Simulation summary

dehydrated amorphous SiO2 with strained, exposed Si sites and 1.4 free OH/nm², surface Si atom (bonded to 3 O, and to O of the adsorbate; 1.5 Å below the adsorbate-free surface's top heavy atom) beside reacted BuPO3H2 (split into C4H10O3P (on Si) and H (on O)), coverage 0.69 × 10¹⁴ cm⁻² by r2SCAN ΔSCF on r2SCAN+rVV10 geometries (remark: its lab check passed, but had no case like this; one small patch, and a learned potential made the glass; the surface is metastable, as it has a lower form; other products may be lower) → core-level Si 2p3/2 binding energy (from the vacuum level of the adsorbate-free surface, calibrated to one measured line) 109.16 eV, core-level Si 2p3/2 binding-energy shift (relative to the substrate's own line) 0.35 eV, initial-state part of the Si 2p3/2 shift (relative to the substrate's own line) 0.33 eV, final-state (screening) part of the Si 2p3/2 shift (relative to the substrate's own line) 0.02 eV
Si(100)-(2×1), with one H on each dimer atom, surface Si atom (bonded to H and 2 Si, and to O of the adsorbate; level with the adsorbate-free surface's top heavy atom) beside reacted AlMe2(OiPr) (inserted into a surface Si-Si bond), coverage 0.85 per nm² by r2SCAN ΔSCF on r2SCAN+rVV10 geometries (remark: its lab check passed, but had no case like this; other products may be lower) → core-level Si 2p3/2 binding energy (from the vacuum level of the adsorbate-free surface, calibrated to one measured line) 105.29 eV, core-level Si 2p3/2 binding-energy shift (relative to the substrate's own line) 1.44 eV, initial-state part of the Si 2p3/2 shift (relative to the substrate's own line) 0.91 eV, final-state (screening) part of the Si 2p3/2 shift (relative to the substrate's own line) 0.53 eV
NiSi(010) (clean surface, Pnma indexing, b = shortest axis), surface Si atom (bonded to 4 Ni and Si, and to W of the adsorbate; 0.2 Å above the adsorbate-free surface's top heavy atom) beside reacted WOCl4 (split into Cl3OW (on Ni and Si) and Cl (on Si)), coverage 0.89 × 10¹⁴ cm⁻² by r2SCAN ΔSCF on r2SCAN+rVV10 geometries (remark: its lab check passed, but had no case like this; the thin slab distorts; the surface is metastable, as it has a lower form; other products may be lower) → core-level Si 2p3/2 binding energy (from the Fermi level, calibrated to one measured line) 98.74 eV, core-level Si 2p3/2 binding-energy shift (relative to the substrate's own line) -0.83 eV, initial-state part of the Si 2p3/2 shift (relative to the substrate's own line) -0.82 eV, final-state (screening) part of the Si 2p3/2 shift (relative to the substrate's own line) -0.01 eV
(111)-oriented CoSi2 with a bare surface ending in the atomic planes Si, Co, Si, surface Si atom (bonded to 3 Co and 2 Si, and to In of the adsorbate; level with the adsorbate-free surface's top heavy atom; one of 2 alike) beside reacted InCl3 (split into Cl2In (on Co and Si) and Cl (on Co and Si)), coverage 0.91 × 10¹⁴ cm⁻² by r2SCAN ΔSCF on r2SCAN+rVV10 geometries (remark: its lab check passed, but had no case like this; other products may be lower) → core-level Si 2p3/2 binding energy (from the Fermi level, calibrated to one measured line) 98.78 eV, core-level Si 2p3/2 binding-energy shift (relative to the substrate's own line) -0.61 eV, initial-state part of the Si 2p3/2 shift (relative to the substrate's own line) -0.39 eV, final-state (screening) part of the Si 2p3/2 shift (relative to the substrate's own line) -0.22 eV